Computed values

formula  symmetry  functional  calculated minimum direct energy gap [eV]
trigonal LaSrNaBr6  P3, No. 143  GW (G0W0@HSE06)  6.672